W2MoGe2Si4 (space group No. 42), (100) surface, film thickness 9.2 Å by r2SCAN+rVV10 (remark: doubtful: it includes the strain energy of another functional's geometry) => specific surface energy 2.47 J/m²
CoNiAl2 (space group No. 25), (110) surface, film thickness 4.3 Å by PET-OMat-S (machine-learned potential) => specific surface energy 1.30 J/m²
TiAl2 (space group I41/amd), (001) surface, 6.0 Å film by DFT (LDA) => specific surface energy 1.84 J/m²
SrCaGe (space group No. 62), (001) surface, film thickness 18.4 Å by SevenNet-l3i5 (machine-learned potential) => specific surface energy 0.38 J/m²
FeB-type titanium monosilicide (space group No. 62), (100) surface, film thickness 16.3 Å by DFT-PBE => specific surface energy 2.33 J/m²
Pb3Sn2S4Se (space group No. 160), (11-20) surface, film thickness 8.5 Å by DFT-r2SCAN (remark: doubtful: it includes the strain energy of another functional's geometry) => specific surface energy 0.21 J/m²
alpha-lithium aluminum oxide, (10-10) surface, film thickness 8.2 Å by TPSS (remark: doubtful: it includes the strain energy of another functional's geometry) => specific surface energy 3.54 J/m²
Na2PdAs2 (space group No. 63), (100) surface, film thickness 12.0 Å by PET-MAD-S 1.6+D3(BJ) (machine-learned potential) => specific surface energy 0.56 J/m²
WMo4 (space group No. 12), (100) surface, film thickness 6.5 Å by EAM (force field) => specific surface energy 2.45 J/m²
Al3P2As (space group P3m1), (11-20) surface, 3.9 Å film by DFT (LDA) (remark: doubtful: it includes the strain energy of another functional's geometry) => specific surface energy 0.83 J/m²
In3P2Sb (space group P3m1), (11-20) surface, 8.6 Å film by DFT-PBE (remark: doubtful: it includes the strain energy of another functional's geometry) => specific surface energy 0.40 J/m²
Ti3Nb2N5 (space group I4/mmm), (110) surface, 8.6 Å film by PET-OMAD-S (machine-learned potential) => specific surface energy 1.14 J/m²